With r2SCAN meta-GGA, we obtain for SrPd2Cd2 [I4/mmm, No. 139] an energy width of the hyperbolic regime of 0.00 eV, a C* (CIE L*C*h) of 8, a L* of 82, a CIELAB a* of 1, a colour coordinate b* of 8 and a minimum plasma energy over polarizations of 4.34 eV.
With r2SCAN meta-GGA, we obtain for Sr2Cd2Zn [Immm, No. 71] an energy width of the hyperbolic regime of 0.00 eV, a C* (CIE L*C*h) of 9, a L* of 84, a CIELAB a* of 2, a colour coordinate b* of 9 and a minimum plasma energy over polarizations of 3.27 eV.
With r2SCAN meta-GGA, we obtain for Ti2SnSb3 [Fmm2, No. 42] an energy width of the hyperbolic regime of 0.00 eV, a C* (CIE L*C*h) of 1, a L* of 79, a CIELAB a* of 0.00, a colour coordinate b* of 0.00 and a minimum plasma energy over polarizations of 2.69 eV.
Calculations on Zr2RuPt [Fm-3m, No. 225] with r2SCAN meta-GGA yield an energy width of the hyperbolic regime of 0.00 eV, a C* (CIE L*C*h) of 8, a L* of 68, a CIELAB a* of 8, a colour coordinate b* of -3 and a minimum plasma energy over polarizations of 5.96 eV.
With r²SCAN+rVV10, we obtain for KPt2Po3 [R-3m] an energy width of the hyperbolic regime of 0.00 eV, a C* (CIE L*C*h) of 2, a L* of 71, a CIELAB a* of 2, a colour coordinate b* of 1 and a solar absorptivity of a planar surface of 57 %.
With r2SCAN meta-GGA, we obtain for Sn2SbTe2 [I4/m, No. 87] an energy width of the hyperbolic regime of 0.00 eV, a C* (CIE L*C*h) of 2, a L* of 89, a CIELAB a* of 0.00, a colour coordinate b* of -2 and a minimum plasma energy over polarizations of 1.12 eV.
Calculations on NiAs-type CuSn with r2SCAN meta-GGA yield an energy width of the hyperbolic regime of 0.00 eV, a C* (CIE L*C*h) of 3, a L* of 93, a CIELAB a* of -2, a colour coordinate b* of 3 and a minimum plasma energy over polarizations of 7.66 eV.
With r2SCAN meta-GGA, we obtain for Ca2Mg2Pd [I4/mmm, No. 139] an energy width of the hyperbolic regime of 0.00 eV, a C* (CIE L*C*h) of 0.00, a L* of 88, a CIELAB a* of 0.00, a colour coordinate b* of 0.00 and a minimum plasma energy over polarizations of 5.29 eV.
Calculations on Li2Hg3PbBi4 [P4/mmm, No. 123] with r2SCAN meta-GGA yield an energy width of the hyperbolic regime of 0.00 eV, a C* (CIE L*C*h) of 2, a L* of 92, a CIELAB a* of -1, a colour coordinate b* of 2 and a minimum plasma energy over polarizations of 5.46 eV.
Calculations on CaIn2Te [I4/mmm, No. 139] with r²SCAN+rVV10 yield an energy width of the hyperbolic regime of 0.79 eV, a C* (CIE L*C*h) of 20, a L* of 81, a CIELAB a* of -4, a colour coordinate b* of 20 and a minimum plasma energy over polarizations of 4.61 eV.
With r2SCAN meta-GGA, we obtain for Hf2Al3 [Fdd2, No. 43] an energy width of the hyperbolic regime of 0.00 eV, a C* (CIE L*C*h) of 3, a L* of 77, a CIELAB a* of 1, a colour coordinate b* of 3 and a minimum plasma energy over polarizations of 2.80 eV.
Calculations on RbKSn4 [F-43m] with r2SCAN meta-GGA yield an energy width of the hyperbolic regime of 0.00 eV, a C* (CIE L*C*h) of 9, a L* of 94, a CIELAB a* of -1, a colour coordinate b* of 8 and a minimum plasma energy over polarizations of 7.28 eV.
With r2SCAN meta-GGA, we obtain for TiTeSe [P2/m] an energy width of the hyperbolic regime of 0.11 eV, a C* (CIE L*C*h) of 4, a L* of 64, a CIELAB a* of 3, a colour coordinate b* of 2 and a minimum plasma energy over polarizations of 0.56 eV.
With r2SCAN meta-GGA, we obtain for CaMgAl [Imma] an energy width of the hyperbolic regime of 0.00 eV, a C* (CIE L*C*h) of 7, a L* of 85, a CIELAB a* of 2, a colour coordinate b* of 7 and a minimum plasma energy over polarizations of 4.65 eV.
With r2SCAN meta-GGA, we obtain for CuCoS4 [P21/c] an energy width of the hyperbolic regime of 0.00 eV, a C* (CIE L*C*h) of 4, a L* of 64, a CIELAB a* of 1, a colour coordinate b* of -3 and a minimum plasma energy over polarizations of 2.62 eV.
Calculations on BiTe2 [P-3m1, No. 164] with r2SCAN meta-GGA yield an energy width of the hyperbolic regime of 0.00 eV, a C* (CIE L*C*h) of 1, a L* of 90, a CIELAB a* of -1, a colour coordinate b* of 0.00 and a minimum plasma energy over polarizations of 6.76 eV.
Calculations on Li2CaMg2Cd5 [P4/mmm, No. 123] with r2SCAN meta-GGA yield an energy width of the hyperbolic regime of 0.00 eV, a C* (CIE L*C*h) of 7, a L* of 93, a CIELAB a* of -2, a colour coordinate b* of 7 and a minimum plasma energy over polarizations of 5.70 eV.
Calculations on ZrSiS [P4/nmm, No. 129] with r²SCAN+rVV10 yield an energy width of the hyperbolic regime of 0.35 eV, a C* (CIE L*C*h) of 3, a L* of 73, a CIELAB a* of -1, a colour coordinate b* of 3 and a minimum plasma energy over polarizations of 1.09 eV.
Calculations on MgPd4In3 [Im-3m, No. 229] with r2SCAN meta-GGA yield an energy width of the hyperbolic regime of 0.00 eV, a C* (CIE L*C*h) of 28, a L* of 72, a CIELAB a* of 27, a colour coordinate b* of 7 and a minimum plasma energy over polarizations of 7.68 eV.
With r2SCAN meta-GGA, we obtain for CsAu3 [P-62m, No. 189] an energy width of the hyperbolic regime of 1.87 eV, a C* (CIE L*C*h) of 3, a L* of 75, a CIELAB a* of -1, a colour coordinate b* of 2 and a minimum plasma energy over polarizations of 2.22 eV.
Calculations on HfPdSb [Pnma] with r2SCAN meta-GGA yield an energy width of the hyperbolic regime of 0.00 eV, a C* (CIE L*C*h) of 2, a L* of 74, a CIELAB a* of 1, a colour coordinate b* of 2 and a minimum plasma energy over polarizations of 2.10 eV.
With r²SCAN+rVV10, we obtain for Nb2NS2 [P-3m1, No. 164] an energy width of the hyperbolic regime of 0.35 eV, a C* (CIE L*C*h) of 3, a L* of 69, a CIELAB a* of 3, a colour coordinate b* of -1 and a minimum plasma energy over polarizations of 0.89 eV.
Calculations on BiSbTe2 [P3m1] with r2SCAN meta-GGA yield an energy width of the hyperbolic regime of 0.00 eV, a C* (CIE L*C*h) of 4, a L* of 85, a CIELAB a* of -1, a colour coordinate b* of -4 and a solar absorptivity of a planar surface of 40 %.
With r2SCAN meta-GGA, we obtain for BaZnPb3 [Pm-3m, No. 221] an energy width of the hyperbolic regime of 0.00 eV, a C* (CIE L*C*h) of 5, a L* of 85, a CIELAB a* of 0.00, a colour coordinate b* of 5 and a minimum plasma energy over polarizations of 5.21 eV.
With r²SCAN+rVV10, we obtain for ZrTe [P63/mmc] an energy width of the hyperbolic regime of 0.00 eV, a C* (CIE L*C*h) of 2, a L* of 71, a CIELAB a* of 1, a colour coordinate b* of 0.00 and a minimum plasma energy over polarizations of 1.95 eV.
With r2SCAN meta-GGA, we obtain for YMgIn [P-62m, No. 189] an energy width of the hyperbolic regime of 0.00 eV, a C* (CIE L*C*h) of 6, a L* of 82, a CIELAB a* of -4, a colour coordinate b* of 5 and a minimum plasma energy over polarizations of 1.31 eV.
With r2SCAN meta-GGA, we obtain for L12 NbZn3 [Pm-3m] an energy width of the hyperbolic regime of 0.00 eV, a C* (CIE L*C*h) of 6, a L* of 67, a CIELAB a* of 3, a colour coordinate b* of -5 and a minimum plasma energy over polarizations of 4.61 eV.
Calculations on Zr2SeS2 [Cc, No. 9] with r2SCAN meta-GGA yield an energy width of the hyperbolic regime of 0.44 eV, a C* (CIE L*C*h) of 15, a L* of 60, a CIELAB a* of 8, a colour coordinate b* of 13 and a minimum plasma energy over polarizations of 2.39 eV.
With r2SCAN meta-GGA, we obtain for Pt5TlAs [P4/mmm] an energy width of the hyperbolic regime of 0.00 eV, a C* (CIE L*C*h) of 5, a L* of 84, a CIELAB a* of -2, a colour coordinate b* of 4 and a minimum plasma energy over polarizations of 2.78 eV.
Calculations on MgAgGa [Pnma, No. 62] with r2SCAN meta-GGA yield an energy width of the hyperbolic regime of 0.00 eV, a C* (CIE L*C*h) of 5, a L* of 85, a CIELAB a* of 1, a colour coordinate b* of -5 and a minimum plasma energy over polarizations of 4.85 eV.
With r2SCAN meta-GGA, we obtain for Li2Zn3Al [P63/mmc] an energy width of the hyperbolic regime of 0.00 eV, a C* (CIE L*C*h) of 3, a L* of 88, a CIELAB a* of -3, a colour coordinate b* of 1 and a minimum plasma energy over polarizations of 5.40 eV.
With r2SCAN meta-GGA, we obtain for Sc2PbC [P6_3/mmc, No. 194] an energy width of the hyperbolic regime of 0.46 eV, a C* (CIE L*C*h) of 12, a L* of 78, a CIELAB a* of -3, a colour coordinate b* of 12 and a minimum plasma energy over polarizations of 1.57 eV.